* Ra5Ba (space group Cmmm), wavelength: 633, thickness: 10: r2SCAN, for the best-conducting or the mean polarisation lowest plasmon energy for the electric field along the most conductive direction or averaged over directions 6.22 eV
* Sn2CdCa (space group P4/mmm), wavelength: 532, thickness: 10: PBEsol, for the best-conducting or the mean polarisation lowest plasmon energy for the electric field along the most conductive direction or averaged over directions 11.93 eV
* Th7P8 (space group Fm-3m): r2SCAN, for the best-conducting or the mean polarisation (remark: above a zero of ε1 at 1.23 eV that is too damped to count) lowest plasmon energy for the electric field along the most conductive direction or averaged over directions 12.32 eV
* Au2Pd4YCa (space group P4/mmm), wavelength: 633, thickness: 10: r2SCAN, for the best-conducting or the mean polarisation lowest plasmon energy for the electric field along the most conductive direction or averaged over directions 8.78 eV
* LiMgPtGe (space group F-43m), wavelength: 633, thickness: 10: PBEsol, for the best-conducting or the mean polarisation lowest plasmon energy for the electric field along the most conductive direction or averaged over directions 1.95 eV
* Zr2MgCF4 (space group P-3m1): r2SCAN+rVV10, for the best-conducting or the mean polarisation lowest plasmon energy for the electric field along the most conductive direction or averaged over directions 2.63 eV
* Ca2OsSiI (space group R3m), wavelength: 633, thickness: 10: r2SCAN, for the best-conducting or the mean polarisation lowest plasmon energy for the electric field along the most conductive direction or averaged over directions 1.20 eV, threshold energy for interband transitions to give ε″ = 1 (most conductive or averaged polarisation) 1.30 eV
* AlScTe (space group P4/nmm), wavelength: 800, thickness: 10: PBEsol, for the best-conducting or the mean polarisation lowest plasmon energy for the electric field along the most conductive direction or averaged over directions 16.47 eV